{"compound": "reduced-density amorphous InGaZnO₄ (ρ = 5.53 g cm⁻³)", "system": "O atom (bonded to 2 In and 1 Ga; 2.93 Å from the defect) at an O vacancy holding one H (charge -1; as H on metal; the missing O was bonded to 2 In and 1 Zn; nearest metals Zn at 1.7 Å, In at 1.7 Å, In at 2.3 Å, Zn at 3.2 Å and In at 3.3 Å)", "method": "HSE06 on r2SCAN geometries", "remark": "such values missed their lab check; a learned potential made the glass; metals trap two of the electrons, and in HSE06 such forms are almost never as stable as charge +1", "C_Q(¹⁷O) [MHz]": 4.39}
{"compound": "indium zinc oxide (amorphous, 1 In per 5 Zn)", "system": "O atom (bonded to 1 In and 3 Zn; 3.10 Å from the defect) at an O vacancy holding two H (charge +2; as one H on metal and a hydroxyl; the missing O was bonded to 3 In; nearest metals In at 2.1 Å, In at 2.2 Å, In at 2.9 Å, Zn at 3.5 Å and In at 3.6 Å)", "method": "HSE06 on r2SCAN geometries", "remark": "such values missed their lab check; a learned potential made the glass", "C_Q(¹⁷O) [MHz]": 1.92}